Compound, Symmetry, System, Method, Result
cubic Laves phase YbCo₂, -, "Ni substitutional on Co, 1 out of 16", PBEsol, spin polarisation near the Fermi level -57.18 %; highest spin moment of any atom 1.376 Bohr magnetons
Bi10Se3, R-3m, "Cl substituting for Se (3-fold site), 1 in 12", LDA, theoretical energy gap between occupied and unoccupied states 0.000 eV
MAX-phase Ti₂GaC, -, "Pt substitutional on Ti, 1 out of 16", OFR2, density of states within about 0.4 eV of the Fermi energy 0.462 states/eV per atom
Pt5InBi, P4/mmm, -, LDA, density of states within about 0.4 eV of the Fermi energy 0.406 states/eV per atom
LaYScAlO₆, "R3, no. 146", -, PBEsol, static relative permittivity 22.0
(100) CaCo₂Si₂ surface, "I4/mmm, no. 139", 5.8 Å thick film, r2SCAN, surface energy γ 1.98 J/m²
InGa3Al2As6, Pm, "neutral In-on-Ga antisite (site 1 of 3), 48-atom cell, from the pure elements", r2SCAN, formation enthalpy 0.16 eV
W, -, "La on a lattice site, 1 out of 32", MACE-MPA-0 (machine-learned potential), substitution energy E_sub 4.20 eV